Computed values

A Se dopant on an O site in strontium copper oxide SrCu₂O₄ (No. 88) (1 out of 16) was studied in r²SCAN+rVV10, where its substitution energy equals 2.99 eV. A Sb dopant on a Sn site in sodium cobalt tin oxide Na₂CoSnO₄ (No. 10) (1 out of 4) was studied in r²SCAN+rVV10, where its substitution energy equals 2.04 eV. Cu substituting for Mg in Mg2YPt9 (P4/mmm) (1 in 4) was studied in HSE (remark: doubtful: it includes the strain energy of another functional's geometry), where its substitution energy equals 2.30 eV. A Ga dopant on a Mg site (site 1 of 4) in Mg-In-Al compound Mg₉In₂Al (No. 123) (1 out of 36) was studied in HSE, where its substitution energy equals -0.11 eV.